First-principles data

HSE06 on r²SCAN geometries gives an In atom (bonded to 5 O; to 6 O without the defect; 2.56 Å from the defect) at an O vacancy (charge +2; the missing O was bonded to 3 In and 1 Ga; nearest metals Ga at 2.1 Å, In at 2.3 Å, In at 2.6 Å, In at 2.6 Å and Ga at 3.3 Å) in a-InGaZnO4 (low density, 5.53 g/cc) (remark: such values missed their lab check, which had only other elements; a learned potential made the glass; includes a lasting rearrangement of the glass) a ¹¹⁵In quadrupolar coupling constant C_Q of 130 MHz.